Calculations on InZr2As (space group R3m) with DFT-PBEsol yield a lowest optical phonon at the zone centre (negative if imaginary) of 81.63 cm⁻¹.

With MACE-MPA-0 (machine-learned potential), we obtain for BiBaAsO6 (space group P312) a lowest optical phonon at the zone centre (negative if imaginary) of 77.61 cm⁻¹.

With DFT-PBEsol, we obtain for Ga2In2AsSb3 (space group Pmm2) ((100) in-plane biaxial strain of -1%) a lowest optical phonon at the zone centre (negative if imaginary) of 36.32 cm⁻¹.

With DFT-PBEsol, we obtain for SnCsH (space group Ama2) (applied [010]–[100] shear of +2.25%) a lowest optical phonon at the zone centre (negative if imaginary) of 39.71 cm⁻¹.

With rVV10, we obtain for AlGaTe2 (space group P-6m2) a lowest optical phonon at the zone centre (negative if imaginary) of 16.41 cm⁻¹.

Calculations on L21 SnPd2Hf with DFT-PBEsol yield a lowest optical phonon at the zone centre (negative if imaginary) of 91.99 cm⁻¹.

With DFT-r2SCAN, we obtain for Ba3As2O8 (space group R-3m) a lowest optical phonon at the zone centre (negative if imaginary) of 49.65 cm⁻¹, a mean lattice thermal conductivity at 300 K of 1.573 W/(m K), a lattice thermal conductivity across the c axis at 300 K of 1.406 W/(m K), a lattice thermal conductivity along the c axis at 300 K of 1.906 W/(m K) and a mean lattice thermal conductivity at 300 K with a single isotope of each element of 1.575 W/(m K).

With SevenNet-0 (machine-learned potential), we obtain for CaO3 (space group Aea2) a lowest optical phonon at the zone centre (negative if imaginary) of 119.3 cm⁻¹.

With DFT-PBEsol, we obtain for AgCuAl2 (space group I-4m2) a lowest optical phonon at the zone centre (negative if imaginary) of 114.2 cm⁻¹, a resistivity from phonons at 300 K (in the basal plane) of 8.165 μΩ cm, a resistivity from phonons at 300 K (along c) of 10.37 μΩ cm, an electron-phonon coupling constant λ of 0.444 and an electrons' mean free path at 300 K of 9.941 nm.

Calculations on Li3CoO4 (space group Cmmm) with SevenNet-l3i5 (machine-learned potential) (remark: not the ground state) yield a lowest optical phonon at the zone centre (negative if imaginary) of 150.8 cm⁻¹.

Calculations on Mg2SnK2Te4 (space group C2/m) with DFT-r2SCAN yield a lowest optical phonon at the zone centre (negative if imaginary) of 20.78 cm⁻¹.

With optB88-vdW, we obtain for Sr2PCl (space group R-3m) a lowest optical phonon at the zone centre (negative if imaginary) of 98.01 cm⁻¹.